{"formula": "Y12MgCo5", "sg": "Immm, no. 71", "xc": "DFT (r2SCAN)", "Y 4d orbital occupancy per atom": 2.1, "barycentre of the filled part of the Y 4d band referenced to the Fermi energy [eV]": -1.37, "Co 3d orbital occupancy per atom": 7.9, "barycentre of the filled part of the Co 3d band referenced to the Fermi energy [eV]": -1.91}
{"formula": "CdSbI", "sg": "P2_1/m, no. 11", "xc": "r2SCAN+rVV10", "formation energy relative to the convex hull [meV per atom]": 40, "cohesive energy Ec [eV/atom]": 2.21, "theoretical density [g/cc]": 5.28, "heat of formation with spin-orbit effects included [eV/atom]": -0.339}
{"formula": "C14H14CuN4O8", "sg": "P-1, no. 2", "xc": "hybrid DFT (HSE06)", "calculated smallest direct band-gap energy Eg,dir [eV]": 4.36}
{"formula": "Sr3AuZn3", "sg": "C2/m", "xc": "DFT (r2SCAN)", "N(EF) including spin-orbit coupling [per eV per atom]": 0.69}
{"formula": "VMnPd6", "sg": "P4/mmm, no. 123", "xc": "DFT (r2SCAN)", "V-3d N(EF) per eV per V atom": 1.04, "Mn-3d N(EF) per eV per Mn atom": 0.13, "Pd-4d N(EF) per eV per Pd atom": 0.59}
{"formula": "CuAuZn2", "sg": "I4/mmm, no. 139", "xc": "DFT (r2SCAN)", "Cu-3d N(EF) per eV per Cu atom": 0.079, "Au-5d N(EF) per eV per Au atom": 0.056, "Zn-3d N(EF) per eV per Zn atom": 0.005}
{"formula": "La2GaSe", "sg": "Cmcm, no. 63", "xc": "r2SCAN+rVV10", "interband part of Im ε(ω) at a photon energy of 3 eV": 6.7, "interband part of Im ε(ω) at a photon energy of 5 eV": 8.2}
{"formula": "Mn6FeIr", "sg": "P4/mmm, no. 123", "xc": "DFT (r2SCAN)", "d ln M/d ln V": 0.67, "hydrostatic bulk modulus [GPa]": 123}
{"formula": "Ba4RhAu2", "sg": "C2/m, no. 12", "xc": "DFT (r2SCAN)", "Ba–Rh nearest-neighbor distance [angstrom]": 3.05, "Ba–Au nearest-neighbor distance [angstrom]": 3.24}
{"formula": "CsIr(PO4)2", "sg": "C2/m, no. 12", "xc": "hybrid DFT (HSE06)", "calculated band gap [eV]": 1.5}
{"formula": "BaPdAg2In", "sg": "Imm2, no. 44", "xc": "DFT (r2SCAN)", "volume per atom [Å³/atom]": 25}
{"formula": "CsScGeBr6", "sg": "P312, no. 149", "xc": "r2SCAN+rVV10", "formation energy relative to the convex hull [meV per atom]": 48, "cohesive energy Ec [eV/atom]": 3.50, "theoretical density [g/cc]": 3.54}
{"formula": "RbCo2F6", "sg": "C2/m, no. 12", "xc": "r2SCAN+U", "formation energy per atom [eV/atom]": -2.4}
{"formula": "Y3Ag2Ga", "sg": "P4/mmm", "xc": "DFT (r2SCAN)", "volume per atom [Å³/atom]": 23}
{"formula": "Sr8Fe3N8", "sg": "C2/m, no. 12", "xc": "DFT (r2SCAN)", "largest sphere-integrated spin magnetisation [μ_B]": 2.56}
{"formula": "Cs2CoI4", "sg": "Pnma", "xc": "r2SCAN+U+rVV10", "calculated smallest direct band-gap energy Eg,dir [eV]": 2.66, "calculated Eg^SOC [eV]": 2.46}